We ran PBE+D3(BJ) on a free-standing 2D crystal of hafnium tin sulfide (HfSn$_{3}$S$_{8}$) (C2/m, No. 12) (1 layer) and found that its E$_{vac}$ − E$_{VBM}$ is 6.59 eV.

We ran vdW-DF on sodium lithium silver fluoride (NaLi$_{2}$Ag$_{2}$F$_{5}$) (Imm2, No. 44) and found that its heat of formation is -2.30 eV atom⁻¹.

We ran PET-OMat-S (machine-learned potential) on a free-standing 2D crystal of SnSSe (P3m1, No. 156) (1 layer) (remark: doubtful: it includes the strain energy of another functional's geometry) and found that its heat of formation is -0.35 eV atom⁻¹.

When rubidium cadmium mercury fluoride (Rb$_{2}$CdHgF$_{6}$) (Fm$\bar{3}$m, No. 225) is calculated with SevenNet-0 (machine-learned potential), the Hill shear modulus is 16.39 GPa, the VRH Young's modulus is 44.38 GPa, the highest zone-center phonon frequency of the computed cell is 446.3 1/cm, the Hill-averaged Poisson ratio is 0.354, the polycrystalline longitudinal elastic wave velocity v$_{l}$ is 3.731 km s⁻¹ and the transverse acoustic velocity v$_{T}$ in polycrystalline form is 1.775 km s⁻¹.

We ran HSE06@PBE on neutral interstitial Se (Se$_{i}$) in Cd$_{3}$Mg$_{3}$SeTe$_{5}$ (P3m1, No. 156) (36-atom cell) and found that its theoretical largest gap near E$_{F}$ is 1.900 eV and its theoretical energy of the lowest unoccupied state relative to the highest occupied state is 1.900 eV.

We ran r2SCAN+D3(BJ) on GeSi$_{2}$N$_{4}$(010) (P2$_{1}$/m, No. 11) (7.4 Å film) and found that its electron affinity is 4.77 eV.

We ran DFT (PBE) on the (100) surface plane of LiCuIn$_{4}$ intermetallic (I422, No. 97) (10.1 Å film) (remark: doubtful) and found that its density of states N(E) averaged over approximately E$_{F}$ ± 0.2 eV is 0.456 states/eV per atom.

We ran WC on a Ta substitutional on W (Ta$_{W}$) in lithium titanium tungsten oxide (Li$_{2}$TiWO$_{6}$) (R3, No. 146) (1 in 4) and found that its theoretical largest gap near E$_{F}$ is 2.830 eV and its theoretical energy of the lowest unoccupied state relative to the highest occupied state is 0.000 eV.

We ran MACE-MPA-0 (machine-learned potential) on strontium zirconium titanium oxide (Sr$_{2}$ZrTiO$_{6}$) (I4/m, No. 87) and found that its mean atomic volume is 13.3 Å³/atom.

When a neutral N-site vacancy (V$_{N}$) (site 8 of 8) in GeHf$_{5}$N$_{8}$ (Pm, No. 6) (28-atom cell) is calculated with DFT (PBEsol), the theoretical largest gap near E$_{F}$ is 0.731 eV and the theoretical energy of the lowest unoccupied state relative to the highest occupied state is 0.000 eV.

When beryllium aluminate (BeAl$_{2}$O$_{4}$) (P2$_{1}$/m, No. 11) is calculated with DFT (PBE), the bulk elastic modulus is 156 GPa. In experiments on BeAl2O4 (Pnma), the bulk modulus is 242 GPa.

We ran DFT (LDA) on a Sb substitutional on Si (Sb$_{Si}$) in beta-silicon carbide (1 in 16) and found that its theoretical largest gap near E$_{F}$ is 1.358 eV and its theoretical energy of the lowest unoccupied state relative to the highest occupied state is 0.000 eV. In the lab, undoped SiC (3C, F-43m) shows a band gap of 2.4 eV (300 K).

We ran HSE06@PBE on NaSbSeTe(11$\bar{2}$0) (R3m, No. 160) (8.4 Å film) and found that its theoretical lowest direct bandgap is 1.667 eV.

When the (11-20) surface of SrGaAl2As (P3m1) (8.5 Å film) is calculated with DFT (PBEsol), the electron affinity is 3.35 eV.

When gallium aluminum arsenide (GaAl$_{2}$As$_{3}$) (Imm2, No. 44) is calculated with PET-OMat-S (machine-learned potential), the mean atomic volume is 23.6 Å³/atom.

We ran DFT (PBEsol) on a neutral Mg-site vacancy (V$_{Mg}$) (site 1 of 2) in magnesium zinc oxide (MgZn$_{2}$O$_{3}$) (Cm, No. 8) (36-atom cell, from the pure elements) and found that its energy of formation is 8.29 eV.